tetragonal lead(II) titanate, F-on-O substitution (FO), site 1b at 0.5 0.5 0.84 / r2SCAN with HSE06 band edges (remark: further charges may be stable) / full width at half maximum of the emission band at 300 K for hole capture at charge 0: 0.62 eV
Rb2In2(Te4O10)(TeO3)2 [P-1], N on O's site, site 2i at 0.23 0.57 0.73 / r2SCAN with HSE06 band edges / emission FWHM at 300 K for electron capture in charge state 0: 0.63 eV
AlGaO3 [Pna2_1, no. 33], Mg-on-Al substitution (MgAl), site 4a at 0.19 0.16 0.41 / r2SCAN with HSE06 band edges (remark: further charges may be stable) / emission FWHM at 300 K for electron capture in charge state 0: 0.79 eV
I6Li2O18Pt [P3, no. 143], O self-interstitial (O_i) / r2SCAN with HSE06 band edges / full width at half maximum of the emission band at 300 K for hole capture at charge -2: 0.41 eV
zinc blende gallium monoarsenide, Ta-on-Ga substitution (TaGa) / r2SCAN with HSE06 band edges / emission FWHM at 300 K for electron capture in charge state +1: 0.19 eV
4H-carborundum, W-on-C substitution (WC), site 2b at 1/3 2/3 0.44 / HSE06 hybrid DFT (remark: further charges may be stable) / full width at half maximum of the emission band at 300 K for hole capture at charge 0: 0.35 eV
CuInS4Si [I-4, no. 82], Mg-on-In substitution (MgIn) / r2SCAN with HSE06 band edges (remark: further charges may be stable) / emission FWHM at 300 K for electron capture in charge state 0: 0.27 eV
CdCu4S8Sn2Zn [P-42m, no. 111], Sb-on-Sn substitution (SbSn), site 1d at 0.5 0.5 0 / r2SCAN with HSE06 band edges / full width at half maximum of the emission band at 300 K for hole capture at charge 0: 0.22 eV
B2H10LiN2Na [P-1, no. 2], N vacancy (VN), site 2i at 0.11 0.76 0.14 / r2SCAN with HSE06 band edges / full width at half maximum of the emission band at 300 K for hole capture at charge -1: 0.84 eV
B1 strontium monoxide, O vacancy (VO) / r2SCAN with HSE06 band edges (remark: further charges may be stable) / emission FWHM at 300 K for electron capture in charge state +2: 0.53 eV
β-yttrium tetrahydroborate, Hf-on-Y substitution (HfY) / r2SCAN with HSE06 band edges / full width at half maximum of the emission band at 300 K for hole capture at charge 0: 0.62 eV
Rb2Te3 [Pnma, no. 62], Te vacancy (VTe), site 4c at 0.24 0.25 0.78 / r2SCAN+rVV10 with HSE06 band edges (remark: further charges may be stable) / full width at half maximum of the emission band at 300 K for hole capture at charge -2: 0.29 eV
LiNbO3-type zinc metagermanate [R3c, no. 161], Cr-on-Zn substitution (CrZn) / r2SCAN with HSE06 band edges (remark: further charges may be stable) / emission FWHM at 300 K for electron capture in charge state +2: 0.66 eV
chalcopyrite AgGaS2 [I-42d], interstitial S / DD-RSH-CAM / emission FWHM at 300 K for electron capture in charge state +1: 0.37 eV
Li2NbO6Ta [R3, no. 146], Mn-on-Li substitution (MnLi), site 3a at 0 0 0 / r2SCAN with HSE06 band edges (remark: further charges may be stable) / full width at half maximum of the emission band at 300 K for hole capture at charge +2: 0.73 eV
K2MgH4 [I4/mmm], H vacancy, site 4e at 0 0 0.15 / r2SCAN with HSE06 band edges / full width at half maximum of the emission band at 300 K for hole capture at charge 0: 0.65 eV